| Crystal | Symmetry | System | Theory | Remark | Si–P separation averaged over 4 neighbours of the defect's silicon atom (64-site supercell, single-k-point sampling) [Å] |
|---|---|---|---|---|---|
| zinc-blende GaP | F-43m | Si on Ga's site, charge +1, Td symmetry | PBEsol at r²SCAN's lattice | - | 2.293 |
| indium monophosphide | - | Cd(In)-Si(In) complex, q = 0, point group Cs | HSE06 at r²SCAN's lattice | further local modes may be missing | 2.312 |